Computed values

| Compound | Symmetry | System | Theory | Result |
|---|---|---|---|---|
| 4H-SiC | - | Hᵢ–N_C center, 4H polytype, charge 0, Cs symmetry, local vibrational mode: the 4th highest of 4, in a phonon gap | r2SCAN meta-GGA | kinetic energy distribution (KED) fraction for the N atom in the defect 0.66; kinetic energy fraction of the mode localized on a Si neighbor at 1.84 Å from the defect N 0.09; kinetic energy fraction of the mode localized on a Si neighbor at 1.85 Å from the defect N 0.07; polar angle θ of the displacement relative to c (defect N) 36 degrees |
| diamond cubic Si | Fd-3m | interstitial C next to interstitial O, charge 0, Cs symmetry, local vibrational mode: the 3rd highest of 5 | r2SCAN meta-GGA | kinetic energy distribution (KED) fraction for the O atom in the defect 0.82; kinetic energy fraction of the mode localized on a Si neighbor at 1.75 Å from the defect O 0.10; kinetic energy fraction of the mode localized on a Si neighbor at 1.78 Å from the defect C 0.05; tilt of the defect O atom's oscillation direction away from ⟨111⟩ 4 degrees |